Calculations on an N atom (in C8H24N4O3Ta; bonded to 2 C and Ta; accepting an H bond from O; N-C 1.43 to 1.47 Å, N-Ta 2.17 Å; one of 3 alike) of the adsorbed product of the step O-Ta(NMe2)4* + O3 → O-Ta(NMe2)3(NMeCH2-OOOH)* (earlier: Ta(NMe2)5 binds at O-H and loses NMe2 as HNMe2) on hydroxylated α-cristobalite SiO2(101) (single silanols, 4.9 OH/nm²) (adsorbate coverage of 0.61 per nm²) with PBEsol ΔSCF on r²SCAN+rVV10 geometries (remark: its lab check passed, but had no case like this; the product may have lower forms) yield a N 1s core ionization energy (relative to the vacuum level of the surface with no adsorbate, calibrated using one experimental peak) of 403.59 eV.